Computed values

crystal  space group  functional  quadrupole coupling size (N) [MHz]  highest NQR line (N) [MHz]  field gradient Vzz (Br) [×10²¹ V/m²]  field gradient's asymmetry (Br)  quadrupole coupling size (Br) [MHz]  highest NQR line (Br) [MHz]
C₄H₁₁BBrF₄N  No. 11  r²SCAN+rVV10  0.424  0.377  80.0  0.06  597  299